Calculated properties

1. In4GaN5 [Imm2], (100) surface, 6.9 Å film: rev-vdW-DF2 electron affinity 4.83 eV
2. SiGeO4 [Cmmm], (010) surface, 9.2 Å film: HSE06@PBE electron affinity 4.98 eV
3. MgCdSSe [Pm], (010) surface, 10.4 Å thick film: HSE12 electron affinity 3.49 eV
4. MgAg₂GeSe₄ [I-4], (100) surface, 8.9 Å thick film: HSE06 electron affinity 4.37 eV